DFT results

crystal, space group, case, method, result
ZrNiBi, "Cmcm, No. 63", -, r2SCAN+rVV10, centre-to-centre layer separation in the crystal 9.96 angstrom; shortest interlayer contact 4.07 angstrom
ScZrIn2, P4/mmm, "(100) surface, ending in half a plane of In over ScZr", DFT (r2SCAN), sphere-integrated magnetic moment of the topmost scandium atoms 0.31 Bohr magnetons